{"formula": "Rh(EtCp)(cod) adsorbed on Rh(211) precovered with 7.9 NH per nm²", "case": "1.78 nm² cell, cod: 1,5-cyclooctadiene", "xc": "rev-vdW-DF2", "longest C–C bond in the adsorbed species [angstrom]": 1.54, "maximum Rh–C bond distance in the adsorbate [angstrom]": 2.31}
{"formula": "Hf(N(CH3)2)(NH2)Cp adsorbed on Hf/N-terminated HfN(100)", "xc": "rev-vdW-DF2", "longest C–C bond in the adsorbed species [angstrom]": 1.43}
{"formula": "(CH3)3CNH2 adsorbed on Ru(0001) precovered with 2.9 tmm per nm²", "case": "1.02 nm² cell, tmm: trimethylenemethane", "xc": "rev-vdW-DF2", "longest C–C bond in the adsorbed species [angstrom]": 1.54, "d(C–N) in the adsorbate [angstrom]": 1.48}
{"formula": "Cu(P(CH3)3)(acac) adsorbed on Al-terminated θ-CuAl2(001) precovered with 5.5 C2H5 per nm²", "case": "1.83 nm² cell, acac: acetylacetonate", "xc": "rev-vdW-DF2", "remark": "the surface itself rearranges; an adsorbed state may be short-lived; it may split as it lands", "longest C–C bond in the adsorbed species [angstrom]": 1.51, "maximum Cu–O bond distance in the adsorbate [angstrom]": 2.01, "d(C–O) in the adsorbate [angstrom]": 1.28, "d(Cu–P) in the adsorbate [angstrom]": 2.12, "maximum C–P bond distance in the adsorbate [angstrom]": 1.84}
{"formula": "Cu(cyclo[CCHCHCHCH])(P(CH3)3) adsorbed on Al/Cu-terminated η2-CuAl(001) (axes b < c < a)", "xc": "rev-vdW-DF2", "longest C–C bond in the adsorbed species [angstrom]": 1.49}